First-principles data

Within r2SCAN-L, MgNi6AsP3 (space group Amm2) (remark: doubtful: it includes the strain energy of another functional's geometry) is found to have a ΔH_mix relative to MgNi6As4 (P-6m2) and MgNi6P4 (P-6m2) of -2.230 meV/atom.